B2 MnPd (ε_biax = -2.4% in the (001) plane) was studied in GGA-PBEsol (remark: not the ground state), where its net magnetic moment equals 2.2 μB per atom. C8H20AsLiO4 (C2/c) (at 9 GPa) was studied in r2SCAN+D3(BJ), where its net magnetic moment equals 0.1 μB per atom. Co6Cu3AlIn2 (C2/m) was studied in GGA-PBEsol, where its net magnetic moment equals 0.5 μB per atom. Cs3ReH6 (Fm-3m) was studied in LDA, where its net magnetic moment equals 0.2 μB per atom. Within optB86b-vdW, CrBr2 (C2/m) is found to have a net magnetic moment of 0.0 μB per atom. Within r2SCAN+D3(BJ), VSnSe2Te2 (P2/m) (remark: not the ground state; doubtful: it relaxed to a cell whose proportions differ from the given one's by over 8%) is found to have a net magnetic moment of 0.3 μB per atom. B2 CoSi (-1.6% strain applied along the [001] axis) was studied in N12, where its net magnetic moment equals 0.2 μB per atom. Mn3NiAl4 (Pmmm) was studied in r²SCAN, where its net magnetic moment equals 1.2 μB per atom. Within r²SCAN, BaLaNiSbO6 (Cm) (at 2 GPa) is found to have a net magnetic moment of 0.2 μB per atom. Within r²SCAN, VCrPt6 (P4/mmm) (ε_biax = -1.5% in the (001) plane) is found to have a net magnetic moment of 0.5 μB per atom. Within HSE, RuCo5 (Cmmm) (remark: doubtful: it relaxed to a cell whose proportions differ from the given one's by over 8%) is found to have a net magnetic moment of 2.0 μB per atom. Within rMS-RPBEl, UCoP2 (P4/nmm) is found to have a net magnetic moment of 0.5 μB per atom.